Computed values

According to HSE06, a (100)-cut slab of KAgF5 (thickness ≈ 13 Å, indices referred to the ordered cell, Cl substituted for the outermost F) has a WF of 8.66 eV. At the PBEsol+SOC level, a (001) slab of LiUN2 [No. 141] (13.8-Å-thick slab) (remark: doubtful) shows a WF of 1.95 eV.